First-principles data

Compound, Symmetry, Functional, Remark, Result
orthorhombic ZrPtGe (zirconium platinum germanide), Pnma, HSE06+SOC, -, σ_cc/τ at zero doping and T = 300 K 12 ×10¹⁸ per Ω m s; σ_cc/τ at zero doping and T = 600 K 17 ×10¹⁸ per Ω m s; σ_cc/τ at zero doping and T = 900 K 23 ×10¹⁸ per Ω m s
hexagonal NaBaBi intermetallic, P-62m, HSE06+SOC, -, intrinsic σ/τ at 300 K 7.3e-05 ×10¹⁸ per Ω m s; intrinsic σ/τ at 600 K 0.022 ×10¹⁸ per Ω m s; intrinsic σ/τ at 900 K 0.19 ×10¹⁸ per Ω m s
Cu4Mo5O17, P-1, r²SCAN+SOC, "The undoped crystal's own electrons and holes change the coefficient by 10 μV/K or more up to 10¹⁸ per cm³ at 600 K and up to 10²⁰ at 900 K, and the second set's often at heavier doping and lower temperature too. Those values, of which some even have their sign reversed, hang on the gap, and on giving electrons and holes the same relaxation time. r2SCAN usually makes a gap too narrow. HSE06 gives these bands a gap of 1.66 eV; The holes are so heavy that they may hop rather than move in bands, which the calculation assumes", "ratio of electrical conductivity to relaxation time along the highest-conductivity axis at 600 K without doping 0.0014 ×10¹⁸ per Ω m s; ratio of electrical conductivity to relaxation time along the highest-conductivity axis at 900 K without doping 0.028 ×10¹⁸ per Ω m s; undoped electrical conductivity normalised by relaxation time τ (second principal axis, 600 K) 0.0012 ×10¹⁸ per Ω m s; undoped electrical conductivity normalised by relaxation time τ (second principal axis, 900 K) 0.023 ×10¹⁸ per Ω m s; σ_3/τ (undoped, 600 K) 0.00076 ×10¹⁸ per Ω m s; σ_3/τ (undoped, 900 K) 0.015 ×10¹⁸ per Ω m s"
monoclinic InSiTe3, C2/m, r²SCAN+SOC, "The undoped crystal's own electrons and holes change the coefficient by 10 μV/K or more up to 10¹⁸ per cm³ at 600 K and up to 10¹⁹ at 900 K, and the second set's often at heavier doping and lower temperature too. Those values, of which some even have their sign reversed, hang on the gap, and on giving electrons and holes the same relaxation time. r2SCAN usually makes a gap too narrow. HSE06 gives these bands a gap of 0.91 eV", intrinsic σ/τ at 600 K 0.012 ×10¹⁸ per Ω m s; intrinsic σ/τ at 900 K 0.19 ×10¹⁸ per Ω m s